{"formula": "C12H10Cl2HgN2O4", "sg": "No. 2", "xc": "r2SCAN+rVV10", "main component V_zz of the EFG tensor at Hg [×10²¹ V/m²]": 9.89, "mercury electric field gradient (EFG) asymmetry parameter": 0.75}
{"formula": "HfNiIrGa", "sg": "No. 119", "xc": "r²SCAN", "main component V_zz of the EFG tensor at Hf [×10²¹ V/m²]": -4.40, "magnitude of the Hf quadrupole coupling constant [MHz]": 359, "highest-frequency Hf NQR line [MHz]": 76.9}
{"formula": "Y2Ga2Al", "sg": "No. 12", "xc": "r²SCAN", "main component V_zz of the EFG tensor at Al [×10²¹ V/m²]": 1.09, "aluminum electric field gradient (EFG) asymmetry parameter": 0.98, "magnitude of the Al quadrupole coupling constant [MHz]": 3.88, "highest-frequency Al NQR line [MHz]": 1.03}
{"formula": "CrMnRuSi", "sg": "No. 119", "xc": "r²SCAN", "main component V_zz of the EFG tensor at Cr [×10²¹ V/m²]": -3.91, "chromium electric field gradient (EFG) asymmetry parameter": 0.00, "magnitude of the Cr quadrupole coupling constant [MHz]": 14.2, "highest-frequency Cr NQR line [MHz]": 7.09, "main component V_zz of the EFG tensor at Mn [×10²¹ V/m²]": 2.50, "manganese electric field gradient (EFG) asymmetry parameter": 0.00}
{"formula": "Tl3IrCl6", "sg": "No. 14", "xc": "r2SCAN+rVV10", "main component V_zz of the EFG tensor at Ir [×10²¹ V/m²]": 1.25, "iridium electric field gradient (EFG) asymmetry parameter": 0.92, "magnitude of the Ir quadrupole coupling constant [MHz]": 24.7, "highest-frequency Ir NQR line [MHz]": 14.0}
{"formula": "FrAuSe2", "sg": "No. 127", "xc": "r2SCAN+rVV10", "main component V_zz of the EFG tensor at Au [×10²¹ V/m²]": 19.7, "gold electric field gradient (EFG) asymmetry parameter": 0.53, "magnitude of the Au quadrupole coupling constant [MHz]": 261, "highest-frequency Au NQR line [MHz]": 136}
{"formula": "Ag4AuGa3", "sg": "No. 139", "xc": "r²SCAN", "main component V_zz of the EFG tensor at Au [×10²¹ V/m²]": -7.37, "gold electric field gradient (EFG) asymmetry parameter": 0.00, "magnitude of the Au quadrupole coupling constant [MHz]": 97.5, "highest-frequency Au NQR line [MHz]": 48.8}
{"formula": "YPtAu", "sg": "No. 107", "xc": "r²SCAN", "main component V_zz of the EFG tensor at Pt [×10²¹ V/m²]": -15.1, "platinum electric field gradient (EFG) asymmetry parameter": 0.00, "main component V_zz of the EFG tensor at Au [×10²¹ V/m²]": -13.9, "gold electric field gradient (EFG) asymmetry parameter": 0.00}
{"formula": "HgVTeO6", "sg": "No. 15", "xc": "r²SCAN", "main component V_zz of the EFG tensor at Hg [×10²¹ V/m²]": -50.2, "mercury electric field gradient (EFG) asymmetry parameter": 0.41, "magnitude of the Hg quadrupole coupling constant [MHz]": 470, "highest-frequency Hg NQR line [MHz]": 241}
{"formula": "MgPtGa6", "sg": "No. 12", "xc": "r²SCAN", "main component V_zz of the EFG tensor at Pt [×10²¹ V/m²]": 12.5, "platinum electric field gradient (EFG) asymmetry parameter": 0.76}
{"formula": "HgSnSe", "sg": "No. 156", "xc": "r2SCAN+rVV10", "main component V_zz of the EFG tensor at Hg [×10²¹ V/m²]": -1.48, "mercury electric field gradient (EFG) asymmetry parameter": 0.00, "magnitude of the Hg quadrupole coupling constant [MHz]": 13.8, "highest-frequency Hg NQR line [MHz]": 6.92}
{"formula": "Ni5PtZn6", "sg": "No. 65", "xc": "r²SCAN", "main component V_zz of the EFG tensor at Pt [×10²¹ V/m²]": 12.6, "platinum electric field gradient (EFG) asymmetry parameter": 0.18}